Computed values

Ti6CO2 in P-31m, #162 was studied in DFT-r2SCAN, where its enthalpy of formation equals -1.54 eV per atom.